Computed values

[HSE06 + spin-orbit coupling] Y4Te3Se4 in No. 12, mobile electrons: Seebeck coefficient α for a doping density of 1e+18/cm³ at 600 K = -689 μV K⁻¹, Seebeck coefficient α for a doping density of 1e+19/cm³ at 600 K = -491 μV K⁻¹, Seebeck coefficient α for a doping density of 1e+20/cm³ at 600 K = -297 μV K⁻¹, Seebeck coefficient α for a doping density of 1e+21/cm³ at 600 K = -112 μV K⁻¹
[r2SCAN+rVV10] Na3Nd2PaTe6 in No. 12: V/N = 32.4 Å^3/atom
[r2SCAN and r2SCAN+rVV10] Zn(BF4)2 in No. 12: εs = 6.0
[PBEsol + spin-orbit coupling] HfRh4Zn2Al in No. 123: (1/ρ)(dρ/dT) at room temperature = 0.37 % per K, specific electrical resistance at 77 K = 1.3 micro-ohm cm, 8 nm wire resistivity at room temperature along the best of three axes = 19 micro-ohm cm, electronic mean free path λ at room temperature weighted by contribution to the current = 28 nm, τ_Drude (300 K) = 39 fs, electronic thermal conductivity from the Wiedemann–Franz law at room temperature = 87 W/m-K
[HSE06 + spin-orbit coupling] CuGaTeSe in Cc, holes: Seebeck coefficient α for a doping density of 1e+18/cm³ at 600 K = 559 μV K⁻¹, Seebeck coefficient α for a doping density of 1e+19/cm³ at 600 K = 365 μV K⁻¹, Seebeck coefficient α for a doping density of 1e+20/cm³ at 600 K = 191 μV K⁻¹, Seebeck coefficient α for a doping density of 1e+21/cm³ at 600 K = 78 μV K⁻¹
[r2SCAN+U] Co4B6O13 in No. 217 (remark: without LO-TO splitting): highest phonon wavenumber at q = 0 (without LO–TO splitting) = 1082 cm^-1
[r2SCAN+rVV10 and r2SCAN] NaSrP in No. 189: maximum longitudinal piezoelectric coefficient e33* = 0.13 C/m2, maximum d33 over all directions = 2.3 pC/N, largest piezoelectric shear constant d = 4.6 pC/N, hydrostatic d coefficient magnitude = 0.0 pC/N, piezoelectric voltage constant g33 maximized over crystal orientation = 17.0 mV m/N, largest squared electromechanical coupling coefficient for thickness vibration = 0.2 %
[r2SCAN+U] Mg2MnO4 in No. 65: r.m.s. amplitude of vibration of oxygen parallel to the a axis at 298 K = 0.067 Å, O rms displacement from equilibrium along b, ⟨u_b²⟩^(1/2), at 298 K = 0.065 Å, root-mean-square displacement of oxygen along the c axis at 298 K = 0.063 Å
[DFT-r2SCAN] Cs2LiAl3F12 in No. 166: phonon free energy Fph(50 K) = 59 meV atom⁻¹, phonon free energy Fph(100 K) = 56 meV atom⁻¹, phonon free energy Fph(200 K) = 44 meV atom⁻¹, phonon free energy Fph(298 K) = 24 meV atom⁻¹, phonon free energy Fph(600 K) = -75 meV atom⁻¹, phonon free energy Fph(1000 K) = -263 meV atom⁻¹
[DFT-r2SCAN] DyAs in Fm-3m: slope of ω(P) for the highest-energy phonon = 4.2 cm-1/GPa, mode Grüneisen parameter γ(ω_max) = 2.20, lowest mode Grüneisen parameter γi, excluding modes below 50 cm-1 = 2.2, bulk modulus of elasticity = 84 GPa
[r2SCAN+U] ZnFe2F6 in No. 136: phonon free energy Fph(50 K) = 48 meV atom⁻¹, phonon free energy Fph(100 K) = 46 meV atom⁻¹, phonon free energy Fph(200 K) = 34 meV atom⁻¹, phonon free energy Fph(298 K) = 13 meV atom⁻¹, phonon free energy Fph(600 K) = -92 meV atom⁻¹, phonon free energy Fph(1000 K) = -289 meV atom⁻¹
[HSE06 + spin-orbit coupling] Ca2ZnF6 in P21/c, holes (remark: The holes are so heavy that they may hop rather than move in bands, which the calculation assumes): Seebeck coefficient α for a doping density of 1e+18/cm³ at room temperature = 817 μV K⁻¹, Seebeck coefficient α for a doping density of 1e+19/cm³ at room temperature = 619 μV K⁻¹, Seebeck coefficient α for a doping density of 1e+20/cm³ at room temperature = 420 μV K⁻¹, Seebeck coefficient α for a doping density of 1e+21/cm³ at room temperature = 218 μV K⁻¹
[HSE06 + spin-orbit coupling] Tl2O in No. 166, mobile electrons: Seebeck coefficient α for a doping density of 1e+18/cm³ at 900 K = -400 μV K⁻¹, Seebeck coefficient α for a doping density of 1e+19/cm³ at 900 K = -401 μV K⁻¹, Seebeck coefficient α for a doping density of 1e+20/cm³ at 900 K = -218 μV K⁻¹, Seebeck coefficient α for a doping density of 1e+21/cm³ at 900 K = -80 μV K⁻¹
[DFT-r2SCAN] InRuO4 in No. 14: total magnetic moment per atom = 0.00 μB per atom
[DFT-r2SCAN] MgCd2O3 in P-3m1: per-axis rms displacement of Mg atoms from equilibrium at 298 K = 0.077 Å, per-axis rms displacement of Cd atoms from equilibrium at 298 K = 0.072 Å, per-axis rms displacement of O atoms from equilibrium at 298 K = 0.080 Å
[DFT-r2SCAN] Ca4Nb2O9 in No. 14: V/N = 12.8 Å^3/atom
[r2SCAN+rVV10] NbS4 in No. 15, at T = 600 K: κL along a in a single 100 nm grain = 4.4 W/m-K, κL along b in a single 100 nm grain = 0.46 W/m-K, lattice thermal conductivity along the c axis within a single 100 nm grain = 0.55 W/m-K
[r2SCAN+U] CaNiPd3O8 in No. 166: phonon free energy Fph(50 K) = 72 meV atom⁻¹, phonon free energy Fph(100 K) = 71 meV atom⁻¹, phonon free energy Fph(200 K) = 64 meV atom⁻¹, phonon free energy Fph(298 K) = 50 meV atom⁻¹, phonon free energy Fph(600 K) = -27 meV atom⁻¹, phonon free energy Fph(1000 K) = -184 meV atom⁻¹
[PBEsol + spin-orbit coupling] rock-salt ScSb: ρ(300 K) = 16.0 micro-ohm cm
[r2SCAN + spin-orbit coupling] CuRhSnS4 in Imma (remark: The undoped crystal's own electrons and holes change the coefficient by 10 μV/K or more up to 10¹⁸ per cm³ at 600 K and up to 10¹⁹ at 900 K, and the second set's often at heavier doping and lower temperature too. Those values, of which some even have their sign reversed, hang on the gap, and on giving electrons and holes the same relaxation time. r2SCAN usually makes a gap too narrow. HSE06 gives these bands a gap of 1.55 eV): intrinsic Seebeck coefficient along the a axis at 600 K = -160 μV K⁻¹, intrinsic Seebeck coefficient along the a axis at 900 K = -232 μV K⁻¹, intrinsic Sbb(600 K) = -637 μV K⁻¹, intrinsic Sbb(900 K) = -469 μV K⁻¹, Sc (undoped, 600 K) = -504 μV K⁻¹, Sc (undoped, 900 K) = -384 μV K⁻¹
[r2SCAN + spin-orbit coupling] rock-salt RbI, free holes: Seebeck coefficient α for a doping density of 1e+18/cm³ at room temperature = 627 μV K⁻¹, Seebeck coefficient α for a doping density of 1e+19/cm³ at room temperature = 429 μV K⁻¹, Seebeck coefficient α for a doping density of 1e+20/cm³ at room temperature = 238 μV K⁻¹, Seebeck coefficient α for a doping density of 1e+21/cm³ at room temperature = 88 μV K⁻¹
[PBEsol + spin-orbit coupling] alpha-TiAu: ħω_ph at 50% of cumulative ρ(77 K) = 10 meV
[DFT-r2SCAN] Ti4CN3 in No. 221: superconducting pairing gap = 0.83 meV, relative spread of the superconducting gap = 51 %, London penetration length = 38 nm, SC coherence length (ξ) = 110 nm, Sommerfeld constant γ including the electron-phonon factor (1 + λ) = 11 mJ/(K² mol of formula units), total DOS at the Fermi level (both spins) = 0.36 per eV per atom
[DFT-HSE06] Ca4Ta2O9 in No. 165: optical dielectric constant = 3.45, n = 1.86, birefringence = 0.029, sub-gap reflectivity R = 0.090, electronic contribution to the polarizability = 21.7 Å³ per formula unit